Simulation summary

With r²SCAN, we obtain for Zr<sub>6</sub>Si (space group Fmmm) a magnetization M of 0.0 Bohr magnetons per atom.
Calculations on MgIn<sub>2</sub>Sn<sub>2</sub>Sb<sub>2</sub> (space group R-3m) with r²SCAN yield a magnetization M of 0.0 Bohr magnetons per atom.
Calculations on TaMoCrC (space group P21/c) with r²SCAN yield a magnetization M of 0.3 Bohr magnetons per atom.
Calculations on WFe<sub>4</sub> (space group Fmmm) with r²SCAN (remark: the magnetic order is undecided) yield a magnetization M of 0.0 Bohr magnetons per atom.
Calculations on C<sub>2</sub>H<sub>4</sub>As<sub>4</sub>O<sub>4</sub> (space group P2<sub>1</sub>/m) with HSE06+D3 yield a magnetization M of 0.0 Bohr magnetons per atom.
Calculations on Ba<sub>8</sub>Mo<sub>8</sub>O<sub>23</sub> (space group I4/mmm) with r²SCAN yield a magnetization M of 0.0 Bohr magnetons per atom.
With r2SCAN+rVV10, we obtain for CrMnAsF (space group Pmmn) a magnetization M of 0.0 Bohr magnetons per atom.
With r²SCAN, we obtain for Cu<sub>2</sub>PtSi (space group I4/mcm) a magnetization M of 0.0 Bohr magnetons per atom.
Calculations on MgNb2N4 (space group P3) with r²SCAN yield a magnetization M of 0.0 Bohr magnetons per atom.
Calculations on WSb2F (space group P3) with r2SCAN+rVV10 yield a magnetization M of 0.0 Bohr magnetons per atom.
With r2SCAN+U, we obtain for LaCoInO<sub>5</sub> (space group Pnma) (remark: the magnetic order is undecided) a magnetization M of 0.4 Bohr magnetons per atom.
Calculations on Ga<sub>2</sub>SiTe<sub>5</sub> (space group P4<sub>2</sub>/m) with r2SCAN+rVV10 yield a magnetization M of 0.0 Bohr magnetons per atom.